| Crystal | Symmetry | System | Functional | Remark | Surface energy per unit area [J m⁻²] |
|---|---|---|---|---|---|
| In2Al3P5 | R3m | (11-20) surface, 6.0 Å film | MACE-MPA-0 (machine-learned potential) | - | 0.67 |
| V2Sc | I4/mmm, #139 | (1 0 0)-oriented surface, 7.9 Å film | r2SCAN | - | 2.12 |
| ordered InP0.6As0.4 | C2, #5 | (1 0 0)-oriented surface, 18.8 Å film | PBEsol | - | 0.85 |
| Ga6Zr10N | P-31m, #162 | (11-20)-oriented surface, 8.1 Å film | r2SCAN | - | 1.95 |
| LaOH | R-3m, #166 | (11-20)-oriented surface, 10.0 Å film | optB86b-vdW | doubtful: it includes the strain energy of another functional's geometry | 1.03 |
| BaSrPdAg | F-43m | (110) surface, 16.2 Å film | r2SCAN | - | 0.48 |
| Zn4RhIrSi2 | P-6m2, #187 | (11-20)-oriented surface, 4.0 Å film | HSE06 | doubtful: it includes the strain energy of another functional's geometry | 1.61 |
| ZnV2N | P63/mmc, #194 | (10-10)-oriented surface, 5.0 Å film | AM05 | doubtful: it includes the strain energy of another functional's geometry | 2.81 |
| FeTi4 | I4/m, #87 | (1 0 0)-oriented surface, 14.1 Å film | HISS | doubtful: it includes the strain energy of another functional's geometry | 2.86 |
| Cu4Ni3Hf2 | C2/m, #12 | (0 0 1)-oriented surface, 12.0 Å film | PBEsol | - | 1.88 |
| PdCo3Fe4 | I41/amd, #141 | (1 1 0)-oriented surface, 10.2 Å film | EAM (force field) | - | 1.70 |
| In8Al | I4/mmm | (100) surface, 20.3 Å film | HSE06 | doubtful: it includes the strain energy of another functional's geometry | 0.45 |
| ordered Cd0.2Hg0.8Se0.2Te0.8 | Imm2, #44 | (1 0 0)-oriented surface, 9.1 Å film | LDA | doubtful: it includes the strain energy of another functional's geometry | 0.27 |
| BiIn2Au2 | Cmc21, #36 | (1 0 0)-oriented surface, 6.4 Å film | PBEsol+D3(BJ) | doubtful: it includes the strain energy of another functional's geometry | 1.18 |
| Mg3SnSe4 | I-42m | (100) surface, 15.4 Å film | r2SCAN | - | 0.83 |
| FeYSi | P4/nmm, #129 | (1 0 0)-oriented surface, 8.0 Å film | BEEF-vdW | doubtful: it includes the strain energy of another functional's geometry | 1.80 |
| Hg3SeTe2 | I-4m2, #119 | (1 0 0)-oriented surface, 9.1 Å film | PBEsol+D3 | doubtful: it includes the strain energy of another functional's geometry | 0.29 |
| Al2Cu4AgNi | R3m, #160 | (11-20)-oriented surface, 4.1 Å film | SevenNet-0 (machine-learned potential) | - | 1.18 |
| MnNaRb2O4 | P21/m, #11 | (0 1 0)-oriented surface, 14.9 Å film | HSE06 | - | 0.36 |
| CuLaMgP2 | P3m1, #156 | (11-20)-oriented surface, 6.2 Å film | r2SCAN | - | 1.04 |
| ZnAg2La3 | P4/mmm, #123 | (1 1 0)-oriented surface, 10.6 Å film | PET-MAD-S 1.6 (machine-learned potential) | - | 0.79 |
| AlGa3Ba | I4mm, #107 | (1 0 0)-oriented surface, 9.1 Å film | rev-vdW-DF2 | doubtful: it includes the strain energy of another functional's geometry | 0.82 |
| Au2Ti | I4/mmm, #139 | (1 0 1)-oriented surface, 15.8 Å film | r2SCAN+D3(BJ)-ATM | - | 2.18 |
| Mg2Cd3S4Se | Imm2 | (010) surface, 8.2 Å film | r2SCAN | - | 0.51 |